DFT results

amorphous oxide with a metal composition of In:Ga:Zn = 1:4:1, Ga atom (bonded to 4 O; 3.80 Å from the defect) at an O vacancy holding one H (charge +1; as H on metal; the missing O was bonded to 1 In, 1 Ga and 1 Zn; nearest metals Ga at 1.9 Å, In at 2.1 Å, Zn at 2.2 Å, Ga at 3.5 Å and Zn at 3.6 Å) / HSE06 on r2SCAN geometries (remark: such values missed their lab check; a learned potential made the glass) / quadrupole interaction constant C_Q of the ⁷¹Ga nucleus: 21.0 MHz
amorphous gallium zinc oxide with an atomic Ga:Zn ratio of 2:1, Ga atom (bonded to 4 O; 3.44 Å from the defect) at an O vacancy with one H 3.6 Å away (charge -1; as H on metal; the missing O was bonded to 2 Ga and 1 Zn; the metals nearest to the vacant site are Ga at 1.5 Å, Ga at 1.6 Å, Zn at 2.1 Å, Ga at 3.2 Å and Ga at 3.2 Å) / DFT-r2SCAN (remark: such values missed their lab check; a learned potential made the glass; metals trap two of the electrons; includes a lasting rearrangement of the glass) / quadrupole interaction constant C_Q of the ⁷¹Ga nucleus: -17.8 MHz / EFG asymmetry parameter η: 0.22
amorphous gallium zinc oxide with an atomic Ga:Zn ratio of 5:1, Ga atom (bonded to 4 O; 3.76 Å from the defect) at interstitial H (charge +1; as a hydroxyl; nearest metals Ga at 2.3 Å, Zn at 2.4 Å, Zn at 2.8 Å, Ga at 3.0 Å and Ga at 3.3 Å) / LAK on r2SCAN geometries (remark: such values missed their lab check; a learned potential made the glass) / quadrupole interaction constant C_Q of the ⁷¹Ga nucleus: 18.0 MHz
amorphous In-Ga-Zn oxide (In:Ga:Zn = 2:3:1), Ga atom (bonded to 4 O; 3.43 Å from the defect) at an O vacancy (charge 0; the missing O was bonded to 1 In, 2 Ga and 1 Zn; nearest metals In at 1.6 Å, Ga at 1.7 Å, Ga at 2.3 Å, Zn at 2.8 Å and Ga at 3.4 Å) / HSE06 on r2SCAN geometries (remark: such values missed their lab check; a learned potential made the glass) / quadrupole interaction constant C_Q of the ⁷¹Ga nucleus: 18.0 MHz
Ga2O3 in the amorphous state, Ga atom (bonded to 5 O; to 4 O without the defect; 2.55 Å from the defect) at interstitial H (charge -1; as a hydroxyl; nearest metals Ga at 2.4 Å, Ga at 2.5 Å, Ga at 2.8 Å, Ga at 3.0 Å and Ga at 3.0 Å) / HSE06 on r2SCAN geometries (remark: such values missed their lab check; a learned potential made the glass; metals trap two of the electrons; includes a lasting rearrangement of the glass) / quadrupole interaction constant C_Q of the ⁷¹Ga nucleus: 19.0 MHz
amorphous In-Ga oxide (In:Ga = 2:1), Ga atom (bonded to 4 O; 3.57 Å from the defect) at interstitial H (charge -1; as H on metal; nearest metals In at 1.8 Å, In at 2.0 Å, Ga at 2.4 Å, Ga at 3.3 Å and Ga at 3.6 Å) / LAK on r2SCAN geometries (remark: such values missed their lab check; a learned potential made the glass; usually not the lowest form at this charge) / quadrupole interaction constant C_Q of the ⁷¹Ga nucleus: 23.9 MHz
amorphous indium gallium oxide with an atomic In:Ga ratio of 1:2, Ga atom (bonded to 4 O; to 6 O without the defect; 2.28 Å from the defect) at an O vacancy holding two H (charge 0; as two H on metals; the missing O was bonded to 3 Ga; nearest metals Ga at 1.9 Å, Ga at 2.3 Å, Ga at 2.7 Å, Ga at 3.0 Å and Ga at 3.3 Å) / DFT-r2SCAN (remark: such values missed their lab check; a learned potential made the glass; includes a lasting rearrangement of the glass) / quadrupole interaction constant C_Q of the ⁷¹Ga nucleus: 23.3 MHz / EFG asymmetry parameter η: 0.49
amorphous gallium zinc oxide with an atomic Ga:Zn ratio of 1:1, Ga atom (bonded to 4 O at 1.79 to 1.88 Å), non-defective cell, melt-quench realization 7 / r2SCAN with semicore states (remark: such values missed their lab check; a learned potential made the glass) / quadrupole interaction constant C_Q of the ⁷¹Ga nucleus: -20.4 MHz
amorphous indium gallium oxide with an atomic In:Ga ratio of 3:1, Ga atom (bonded to 4 O; 3.42 Å from the defect) at an O vacancy holding two H (charge +2; as one H on metal and a hydroxyl; the missing O was bonded to 2 In and 2 Ga; nearest metals Ga at 1.8 Å, In at 2.4 Å, Ga at 2.4 Å, In at 2.4 Å and Ga at 3.4 Å) / DFT-r2SCAN (remark: such values missed their lab check; a learned potential made the glass) / quadrupole interaction constant C_Q of the ⁷¹Ga nucleus: -10.3 MHz / EFG asymmetry parameter η: 0.67
amorphous oxide with a metal composition of In:Ga:Zn = 1:3:2, Ga atom (neighbours O at 1.82, 1.82, 1.83 and 1.84 Å; nearest metal Ga at 2.81 Å; 2.44 Å from the defect) at interstitial H (charge +1; as a hydroxyl; nearest metals Ga at 2.4 Å, Zn at 2.6 Å, Ga at 2.7 Å, Ga at 2.9 Å and Zn at 3.0 Å) / HSE06 on r2SCAN geometries (remark: such values missed their lab check; a learned potential made the glass) / quadrupole interaction constant C_Q of the ⁷¹Ga nucleus: -12.5 MHz / EFG asymmetry parameter η: 0.34
amorphous indium gallium oxide with an atomic In:Ga ratio of 1:5, Ga atom (bonded to 4 O; 3.37 Å from the defect) at an O vacancy holding two H (charge 0; as two H on metals; the missing O was bonded to 1 In and 2 Ga; nearest metals Ga at 1.6 Å, Ga at 2.1 Å, In at 2.4 Å, Ga at 3.2 Å and Ga at 3.6 Å) / DFT-r2SCAN (remark: such values missed their lab check; a learned potential made the glass) / quadrupole interaction constant C_Q of the ⁷¹Ga nucleus: -14.9 MHz / EFG asymmetry parameter η: 0.74
amorphous oxide with a metal composition of In:Ga:Zn = 3:1:1, Ga atom (bonded to 4 O; 3.00 Å from the defect) at interstitial H (charge +1; as a hydroxyl; nearest metals Zn at 2.4 Å, Zn at 2.4 Å, In at 2.7 Å, In at 2.9 Å and Ga at 3.0 Å) / HSE06 on r2SCAN geometries (remark: such values missed their lab check; a learned potential made the glass) / quadrupole interaction constant C_Q of the ⁷¹Ga nucleus: 22.5 MHz
amorphous In-Ga-Zn oxide (In:Ga:Zn = 1:2:1), Ga atom (bonded to 5 O; 3.99 Å from the defect) at an O vacancy holding one H (charge +1; as H on metal; the missing O was bonded to 2 In and 1 Ga; nearest metals Ga at 1.9 Å, In at 2.3 Å, In at 2.3 Å, Zn at 3.0 Å and In at 3.7 Å) / HSE06 on r2SCAN geometries (remark: such values missed their lab check; a learned potential made the glass) / quadrupole interaction constant C_Q of the ⁷¹Ga nucleus: -19.2 MHz
amorphous oxide with a metal composition of In:Ga:Zn = 1:3:6, Ga atom (bonded to 4 O; 3.42 Å from the defect) at an O vacancy (charge +2; the missing O was bonded to 1 In, 1 Ga and 2 Zn; nearest metals Ga at 2.2 Å, Zn at 2.2 Å, Zn at 2.3 Å, In at 2.5 Å and Zn at 2.9 Å) / LAK on r2SCAN geometries (remark: such values missed their lab check; a learned potential made the glass) / quadrupole interaction constant C_Q of the ⁷¹Ga nucleus: 10.3 MHz